Computed values

| formula | symmetry | theory | crystallographic density D_x [g/cm3] | formation energy with respect to competing phases [meV per atom] | energy of cohesion [eV atom⁻¹] |
|---|---|---|---|---|---|
| Sr4Hf3O10 | I4/mmm | r²SCAN | 7.05 | 30 | 6.76 |